Compound	Space group	Method	Density [g/cm³]	Energy above competing phases [meV/atom]	Cohesive energy [eV/atom]
LaGdBi30O16Se32	Pm	r²SCAN+rVV10	8.12	54	3.58